Calculated properties

CdZn2In2O6 in R3m, Al substituting for Zn (site 1 of 2), 1 in 8
functional: vdW-DF-cx
remark: doubtful: it includes the strain energy of another functional's geometry
substitution energy E_sub: -3.73 eV

rhombohedral indium fluoride (InF3) in R-3c, rhombohedral, Cd replacing In (Cd_In), substituted fraction x = 1/8
functional: PBE
substitution energy E_sub: 4.26 eV

HfMoC2 in P-3m1, Zr substituting for Hf, 1 in 9
functional: r2SCAN
substitution energy E_sub: 0.24 eV

monoclinic ordered MgAl0.5In0.5 in P2/m, monoclinic, Zn replacing Al (Zn_Al), substituted fraction x = 1/8
functional: PBEsol
substitution energy E_sub: -0.04 eV

trigonal WMoSe2Te2 in P3m1, trigonal, Bi replacing W (Bi_W), (0001)-oriented, in-plane biaxial strain of +2.25%, 1 of 4 sites doped
functional: PET-OMAD-S (machine-learned potential)
remark: doubtful: it includes the strain energy of another functional's geometry
substitution energy E_sub: 3.00 eV

monoclinic sodium scandium chloride (Na3ScCl6) in P2_1/c, monoclinic, In replacing Sc (In_Sc), substituted fraction x = 1/4
functional: r2SCAN
remark: doubtful: it includes the strain energy of another functional's geometry
substitution energy E_sub: 4.27 eV

Sn2SiGe3 in P3m1, Al substituting for Sn (next to 4 Sn), 1 in 12
functional: revPBE
remark: doubtful: it includes the strain energy of another functional's geometry
substitution energy E_sub: -0.26 eV

rhombohedral In2Al3P4As in R3m, rhombohedral, Mg replacing In (Mg_In) (next to 4 P), substituted fraction x = 1/8
functional: PBE
remark: doubtful: it includes the strain energy of another functional's geometry
substitution energy E_sub: 0.17 eV